Simulation summary

| formula | symmetry | case | method | remark | result |
|---|---|---|---|---|---|
| TaC | Fm-3m | Ge on Ta's site, rich limits set by the pure elements or spontaneous vacancies, ignoring other compounds | optB86b-vdW on r2SCAN geometries | not checked against measurements | solution energy (Ta-rich, Ge from bulk Ge) 3.76 eV; solution energy (C-rich, Ge from bulk Ge) 3.17 eV |
| CCCCC(ads) → CCC(ads) + C2(ads) on mixed-terminated (Al/Ir) IrAl(110) | - | - | optB88-vdW//rev-vdW-DF2 | the same calculation in rev-vdW-DF2 missed its lab check | activation barrier from the adsorbed reactant 1.25 eV |